DFT results

- ScGaAlN₃ in P3m1: MACE-MPA-0+D3(BJ) (machine-learned potential) elastic constant C44 106.6 GPa, isotropic Poisson ratio (VRH) 0.278, longitudinal sound speed in the polycrystalline material 8.747 km/s, transverse elastic wave velocity in the polycrystal 4.851 km/s, θ_D from the mean sound velocity 754.4 K
- Mo3VS8 in P63/mmc: HSE06 hybrid DFT (remark: doubtful: it includes the strain energy of another functional's geometry) formation energy from the elements -0.93 eV/atom
- Sr2FeTaO6 in P4/mmm, +3% biaxial strain in the (001) plane, other dimensions held: LAK highest spin magnetic moment among all atomic sites 4.196 μ_B
- AgGaSe2O8 in C2/m, +3.6% uniaxial strain along [001], other dimensions held: HSE06 hybrid DFT mean distance to the closest neighbouring atom 1.720 angstrom, smallest first-neighbour distance of gallium 1.925 angstrom, maximum first-shell Ga–neighbour separation r_max 2.007 angstrom
- Hf₂NbVO₈F₂ in Cm, 4 GPa: r2SCAN meta-GGA calculated band gap E_g 3.46 eV
- Co₈TiMn₃Ga₄ in Pm3̄m: PBEsol+DMFT largest paramagnetic-state d-shell local moment at long times 3.295 μ_B, largest instantaneous d-shell magnetic moment 3.505 μ_B
- Cr₄SnS₈ in F4̄3m, tetrahedral spin order: HSE06 hybrid DFT net magnetization 0.00 μB/atom
- BaCdBiH in P4/nmm, using the BaCdBiF cell parameters: DFT (PBEsol) VRH shear modulus G 15.16 GPa, Young's modulus (Voigt–Reuss–Hill average) 38.97 GPa, elastic constant C11 79.96 GPa, elastic constant C12 18.68 GPa, elastic constant C13 21.80 GPa, elastic constant C33 26.50 GPa